{"formula": "LaY", "sg": "P6_3/mmc, No. 194", "case": "(10-10) slab, 9.6 Å thick film", "xc": "DFT-PBE", "density of states within about 0.2 eV of the Fermi level [states/eV per atom]": 1.996}
{"formula": "TiGeSi", "sg": "C2/c, No. 15", "case": "(010) slab, 4.2 Å thick film", "xc": "DFT-PBEsol", "density of states within about 0.2 eV of the Fermi level [states/eV per atom]": 0.771}
{"formula": "titanium monoaluminide (TiAl)", "sg": "P-6m2, No. 187", "case": "(11-20) slab, 8.5 Å thick film", "xc": "DFT (r2SCAN)", "density of states within about 0.2 eV of the Fermi level [states/eV per atom]": 0.780}
{"formula": "LaCuSbO", "sg": "P4/nmm, No. 129", "xc": "PBE+D3(BJ)", "density of states within about 0.2 eV of the Fermi level [states/eV per atom]": 0.321}
{"formula": "PbSi2Ge3", "sg": "I-4m2, No. 119", "case": "(100) slab, 8.2 Å thick film", "xc": "DFT-PBE", "density of states within about 0.2 eV of the Fermi level [states/eV per atom]": 0.321}
{"formula": "2H-tantalum disulphide", "case": "isolated sheet, layer count 2", "xc": "vdW-DF-C09", "density of states within about 0.2 eV of the Fermi level [states/eV per atom]": 0.746}
{"formula": "Ta2V", "sg": "I4/mmm", "xc": "vdW-DF-cx", "density of states within about 0.2 eV of the Fermi level [states/eV per atom]": 1.472, "mean Fermi velocity [10⁵ m/s]": 4.115}
{"formula": "pyrite-type iridium ditelluride", "case": "(001) slab, 13.1 Å thick film", "xc": "vdW-DF-cx", "density of states within about 0.2 eV of the Fermi level [states/eV per atom]": 0.460}
{"formula": "PtNiAl2", "sg": "P2_1, No. 4", "xc": "DFT-PBEsol", "remark": "doubtful", "density of states within about 0.2 eV of the Fermi level [states/eV per atom]": 0.222}
{"formula": "TiZrPTe2", "sg": "C2/m, No. 12", "xc": "PBE+D3(BJ)", "density of states within about 0.2 eV of the Fermi level [states/eV per atom]": 0.454}
{"formula": "α-elemental iron", "case": "(001) slab, 4.2 Å thick film", "xc": "DFT-PBE", "density of states within about 0.2 eV of the Fermi level [states/eV per atom]": 1.222, "spin polarisation near the Fermi level [%]": -69.26, "largest spin moment on one atom [μB]": 2.916}
{"formula": "Hf4C3N", "sg": "R-3m", "case": "(11-20) surface, 8.2 Å film", "xc": "DFT (r2SCAN)", "density of states within about 0.2 eV of the Fermi level [states/eV per atom]": 0.255}
{"formula": "NiAg3", "sg": "Pm-3m, No. 221", "case": "(111) slab, 6.8 Å thick film", "xc": "DFT (r2SCAN)", "remark": "doubtful", "density of states within about 0.2 eV of the Fermi level [states/eV per atom]": 0.470}
{"formula": "TaNb2C3", "sg": "I4/mmm, No. 139", "case": "(001) slab, 20.0 Å thick film", "xc": "DFT (LDA)", "density of states within about 0.2 eV of the Fermi level [states/eV per atom]": 0.318}
{"formula": "WC-type molybdenum mononitride", "sg": "P-6m2, No. 187", "case": "(11-20) slab, 7.2 Å thick film", "xc": "PW91", "density of states within about 0.2 eV of the Fermi level [states/eV per atom]": 0.665}
{"formula": "RhCo", "sg": "P-6m2, No. 187", "case": "(11-20) slab, 6.5 Å thick film", "xc": "DFT-PBEsol", "density of states within about 0.2 eV of the Fermi level [states/eV per atom]": 1.493, "spin polarisation near the Fermi level [%]": -32.44, "largest spin moment on one atom [μB]": 1.984}
{"formula": "CuZn", "sg": "R-3m", "case": "(10-10) surface, 4.5 Å film", "xc": "DFT-PBE", "remark": "doubtful", "density of states within about 0.2 eV of the Fermi level [states/eV per atom]": 0.362}
{"formula": "fcc gold", "case": "(111) slab, 14.2 Å thick film", "xc": "DFT (LDA)", "density of states within about 0.2 eV of the Fermi level [states/eV per atom]": 0.298}
{"formula": "Sn6Ge3PbSi2", "sg": "C2, No. 5", "case": "(100) slab, 13.3 Å thick film", "xc": "RPBE", "density of states within about 0.2 eV of the Fermi level [states/eV per atom]": 0.204}
{"formula": "TiWRh2", "sg": "P4/mmm, No. 123", "case": "(110) slab, 5.9 Å thick film", "xc": "DFT-PBEsol", "density of states within about 0.2 eV of the Fermi level [states/eV per atom]": 0.960}
{"formula": "AuCu3Sn4", "sg": "P-3m1, No. 164", "case": "(10-10) slab, 7.4 Å thick film", "xc": "DFT-PBEsol", "density of states within about 0.2 eV of the Fermi level [states/eV per atom]": 0.540}
{"formula": "lithium iron dioxide (LiFeO2)", "sg": "R-3m, No. 166", "case": "(11-20) slab, 5.6 Å thick film", "xc": "DFT-PBEsol", "density of states within about 0.2 eV of the Fermi level [states/eV per atom]": 0.421, "largest spin moment on one atom [μB]": 3.162}
{"formula": "TiVO4", "sg": "Cmmm, No. 65", "case": "(010) slab, 13.1 Å thick film", "xc": "DFT-PBE", "density of states within about 0.2 eV of the Fermi level [states/eV per atom]": 0.370, "spin polarisation near the Fermi level [%]": 99.96, "largest spin moment on one atom [μB]": 0.843}
{"formula": "CoNiGeSi", "sg": "P2_1, No. 4", "xc": "DFT (LDA)", "density of states within about 0.2 eV of the Fermi level [states/eV per atom]": 0.480}
{"formula": "PtSeTe", "sg": "P-3m1", "case": "(10-10) surface, 17.0 Å film", "xc": "DFT-PBEsol", "density of states within about 0.2 eV of the Fermi level [states/eV per atom]": 0.428}
{"formula": "TiVSi4", "sg": "F222, No. 22", "case": "(110) slab, 4.1 Å thick film", "xc": "DFT-PBEsol", "density of states within about 0.2 eV of the Fermi level [states/eV per atom]": 0.752}
{"formula": "MnFe", "sg": "P4/mmm, No. 123", "case": "(110) slab, 6.9 Å thick film", "xc": "DFT-PBE", "remark": "doubtful", "density of states within about 0.2 eV of the Fermi level [states/eV per atom]": 1.786}
{"formula": "Bi2Pd", "sg": "I4/mmm", "case": "sheet, 4 layers", "xc": "PBE+D3(BJ)", "density of states within about 0.2 eV of the Fermi level [states/eV per atom]": 0.415}
{"formula": "Rh", "case": "(111) film, about 9 Å thick, with Pt for the outermost Rh", "xc": "WC", "density of states within about 0.2 eV of the Fermi level [states/eV per atom]": 1.596}
{"formula": "AuCu3-type YIn3", "case": "(111) slab, 7.9 Å thick film", "xc": "DFT-PBEsol", "remark": "doubtful", "density of states within about 0.2 eV of the Fermi level [states/eV per atom]": 0.616}
{"formula": "nickel monosilicide (NiSi)", "sg": "Pmmn, No. 59", "xc": "DFT (LDA)", "density of states within about 0.2 eV of the Fermi level [states/eV per atom]": 0.278, "mean Fermi velocity [10⁵ m/s]": 5.886}
{"formula": "HfNbC2", "sg": "Pmmn", "case": "(010) surface, 9.1 Å film", "xc": "WC", "density of states within about 0.2 eV of the Fermi level [states/eV per atom]": 0.233}